{"formula": "wurtzite zinc monoxide", "sg": "P63mc", "case": "Na-Na pair (Na_Zn–Na_Zn), charge -1, spin 1/2, about Cs symmetry, nucleus: Zn with 4 O at 1.93 to 2.00 Å, 4.59 Å from the atom with the most spin, mean of 2 alike", "xc": "r2SCAN on HSE06 geometries", "remark": "the isotropic part lacks core polarization", "isotropic ⁶⁷Zn hyperfine coupling a [MHz]": -3.40, "axial ⁶⁷Zn hyperfine coupling b (A∥ = a + 2b) [MHz]": 0.53}